{"formula": "Zr2AgSi", "sg": "I4/mcm", "xc": "r2SCAN", "remark": "the magnetic order is undecided", "total magnetic moment per atom [μ_B/atom]": 0.1}
{"formula": "HfFeNi4(111)", "sg": "F-43m", "xc": "r2SCAN", "surface energy γ [J m⁻²]": 2.3}
{"formula": "Rb7K2Pt2C4I5", "sg": "C2/m", "xc": "r2SCAN+rVV10", "compression modulus [GPa]": 21}
{"formula": "Ti4RuGe", "sg": "Cmmm", "xc": "r2SCAN", "total magnetic moment per atom [μ_B/atom]": 0.0}
{"formula": "AlV2O4", "sg": "I41md", "xc": "r2SCANh", "total magnetic moment per atom [μ_B/atom]": 0.0}
{"formula": "Li3Mo4O5N3", "sg": "P63mc", "xc": "r2SCANh", "total magnetic moment per atom [μ_B/atom]": 0.0}
{"formula": "TaNb2O5", "sg": "R-3m", "xc": "r2SCAN", "ΔHf [eV/atom]": -2.4}
{"formula": "NiTiTe4", "sg": "P4/nbm", "xc": "r2SCAN+rVV10", "atomic volume [A^3/atom]": 26}
{"formula": "Mg2ZrV2O6", "sg": "Pnma", "xc": "r2SCAN+U", "ΔHf [eV/atom]": -2.9}
{"formula": "SrPrEuNbO6", "sg": "P-1", "xc": "r2SCAN", "ΔHf [eV/atom]": -3.3}
{"formula": "Zn3In2N4", "sg": "P3m1", "xc": "r2SCAN", "D_calc [g cm⁻³]": 6.28, "energy relative to competing phases [meV/atom]": 10, "cohesive energy [eV/atom]": 3.20, "density of states at the Fermi energy [per eV per atom]": 0.02}
{"formula": "Ni4PdPt(111)", "sg": "Amm2", "xc": "r2SCAN", "surface energy γ [J m⁻²]": 2.0}
{"formula": "MgZn2O3", "sg": "Immm", "xc": "a fit to the RPA's screening (on r2SCAN's bands)", "inverse range of the dielectric screening [Å⁻¹]": 1.48}
{"formula": "InCrBr7", "sg": "P63/mmc", "xc": "r2SCAN+U+rVV10", "largest local moment [Bohr magnetons]": 3.08, "magnetization [T]": 0.00, "absolute value of the spin polarization at EF [%]": 0.00, "energy advantage of parallel spin alignment over the best alternative arrangement [meV per magnetic atom]": -8}
{"formula": "BeV2O6", "sg": "P2", "xc": "HSE06", "total magnetic moment per atom [μ_B/atom]": 0.0}
{"formula": "Ti6Cr6Ge5Sb", "sg": "P-62m", "xc": "r2SCAN", "ΔHf [eV/atom]": -0.4}
{"formula": "LaHfAsO6", "sg": "P312", "xc": "r2SCAN+rVV10", "D_calc [g cm⁻³]": 6.76, "energy relative to competing phases [meV/atom]": 164, "cohesive energy [eV/atom]": 6.35}
{"formula": "HoOBr (holmium oxide bromide)", "sg": "P4/nmm", "xc": "r2SCAN+rVV10", "atomic volume [A^3/atom]": 20}
{"formula": "tetragonal BiCoO3", "sg": "P4mm", "case": "double counting: following, kelvin: 600", "xc": "PBEsol+DMFT at 600 K", "magnetic-ion share of the DOS at whichever edge of that gap has the smaller share [%]": 0.00}
{"formula": "Ta6Ni7Sn7", "sg": "R3", "case": "(12-32) surface, no spin", "xc": "r2SCAN", "surface energy γ [J m⁻²]": 2.0}
{"formula": "YAl3S6", "sg": "Cc", "case": "non-spin-polarized", "xc": "r2SCAN+rVV10", "atomic volume [A^3/atom]": 22}
{"formula": "CuSc3O5", "sg": "P21/m", "xc": "r2SCAN", "ΔHf [eV/atom]": -3.2}
{"formula": "Au2UTe6", "sg": "P21/m", "xc": "r2SCAN+rVV10", "remark": "the magnetic order is undecided", "largest local moment [Bohr magnetons]": 2.40, "magnetization [T]": 0.00, "absolute value of the spin polarization at EF [%]": 4, "energy advantage of parallel spin alignment over the best alternative arrangement [meV per magnetic atom]": -1}
{"formula": "Cr2InAs3", "sg": "Pmn21", "xc": "r2SCAN+rVV10", "ΔHf [eV/atom]": -0.3}
{"formula": "MnCo2B", "sg": "Amm2", "xc": "r2SCAN", "G [GPa]": 109, "modulus of elasticity [GPa]": 276}
{"formula": "Mg3Be13N11", "sg": "P63/mmc", "xc": "PBEsol", "ΔHf [eV/atom]": -1.1}
{"formula": "Mn3NiSi(110)", "sg": "P213", "xc": "r2SCAN", "workfunction [eV]": 4.2}
{"formula": "PdAs4", "sg": "P21/c", "xc": "r2SCAN", "ΔHf [eV/atom]": -0.2}
{"formula": "Sr3As4O12I2", "sg": "P-3", "xc": "HSE06", "computed smallest direct band-gap energy Eg,dir [eV]": 3.90}
{"formula": "BiNbSb2Te6", "sg": "P-1", "xc": "r2SCAN+rVV10", "D_calc [g cm⁻³]": 6.80, "energy relative to competing phases [meV/atom]": 43, "cohesive energy [eV/atom]": 3.24, "density of states at the Fermi energy [per eV per atom]": 0.04}
{"formula": "LiHoGe", "sg": "P-62m", "xc": "HSE06", "remark": "4f levels left out", "computed bandgap energy [eV]": 0.0}
{"formula": "Ba2IrHO3", "sg": "Immm", "xc": "r2SCAN", "ΔHf [eV/atom]": -1.9}